Simulation summary

a Zn vacancy with added H near the interface of amorphous Al2O3 on amorphous InGaZn4O7, 2.4 Å into the amorphous InGaZn4O7 from interface 1; HSE (remark: one site in one model; includes a wider rearrangement of the stack; not checked against measurements); binding energy versus interstitial H 6.9 Å into amorphous InGaZn₄O₇, positive if bound, p-type limit with E_F at the a-InGaZn₄O₇ VBM 1.19 eV; E_B, positive when bound, relative to interstitial H 6.9 Å deep in amorphous InGaZn₄O₇, E_F at the centre of the amorphous InGaZn₄O₇ gap 0.38 eV; binding energy versus interstitial H 6.9 Å into amorphous InGaZn₄O₇, positive if bound, n-type limit with E_F at the a-InGaZn₄O₇ CBM 0.38 eV